{"compound": "Li2PbThBr8", "space_group": "P-1", "method": "r²SCAN+rVV10", "c-axis hole mass mh,c [m0]": 1.1, "hole effective mass at 13° from the a axis [m0]": 2.3, "hole mass 13° off the (010) normal [m0]": 7.2}
{"compound": "TiFeNi6", "space_group": "P4/mmm", "method": "DFT-r2SCAN", "shortest Ni–Ni bond length [angstrom]": 2.48, "shortest Fe–Ni distance [angstrom]": 2.49, "shortest Ti–Ni distance [angstrom]": 2.51}
{"compound": "C6H6BNO4", "space_group": "P2_1/c", "method": "DFT-HSE06", "computed smallest direct gap [eV]": 3.50, "computed band gap with SOC [eV]": 3.45}
{"compound": "LiBaNpSe3", "space_group": "Cmcm", "system": "237Np Mössbauer spectrum", "method": "r²SCAN+rVV10", "isomer shift at Np nuclei (NpAl2 standard) [mm/s]": 23}
{"compound": "HfTi2Pd4Sb4", "space_group": "I-42m", "method": "DFT-r2SCAN", "shortest Pd–Sb distance [angstrom]": 2.64, "shortest Ti–Pd distance [angstrom]": 2.64, "shortest Hf–Pd distance [angstrom]": 2.67}
{"compound": "V3W2Mo3", "space_group": "Immm", "method": "DFT-r2SCAN", "average QTAIM atomic volume of V [Å³]": 11.1, "average QTAIM atomic volume of W [Å³]": 17.7, "average QTAIM atomic volume of Mo [Å³]": 16.5}
{"compound": "Rb3AgPu2O9", "space_group": "P-3m1", "method": "DFT-HSE06", "computed E_gap [eV]": 2.23}
{"compound": "Y2CoNi3As4", "space_group": "P-4m2", "method": "DFT-r2SCAN", "partial DOS of Y 4d states at EF per eV and Y atom": 0.26, "partial DOS of Co 3d states at EF per eV and Co atom": 0.25, "partial DOS of Ni 3d states at EF per eV and Ni atom": 0.25, "partial DOS of As 4s states at EF per eV and As atom": 0.018, "partial DOS of As 4p states at EF per eV and As atom": 0.16}
{"compound": "SrNiAs2", "space_group": "Cmcm", "method": "DFT-r2SCAN", "absolute value of eQV_zz/h at the nickel nucleus [MHz]": 7.09, "highest nuclear quadrupole resonance frequency of nickel [MHz]": 3.56}
{"compound": "ScNb6Sn6", "space_group": "P6/mmm", "method": "DFT-r2SCAN", "D(EF) [per eV per atom]": 0.20}
{"compound": "YRh2In5", "space_group": "Immm", "method": "DFT-r2SCAN", "average QTAIM atomic volume of Y [Å³]": 18.5, "average QTAIM atomic volume of Rh [Å³]": 23.4, "average QTAIM atomic volume of In [Å³]": 21.5}
{"compound": "Mg5AuZn4", "space_group": "P4/mmm", "method": "DFT-r2SCAN", "average Bader charge of Mg [e]": 1.56, "average Bader charge of Au [e]": -1.89, "average Bader charge of Zn [e]": -1.48}